r2SCAN predicts that Ca2 Ga4 Ge1 Zn3 in P$\bar{4}$m2, tetragonal has a ⟨q$_{Bader}$⟩(Ca) of 1.39 e, a ⟨q$_{Bader}$⟩(Zn) of -0.30 e, a ⟨q$_{Bader}$⟩(Ga) of -0.34 e and a ⟨q$_{Bader}$⟩(Ge) of -0.53 e.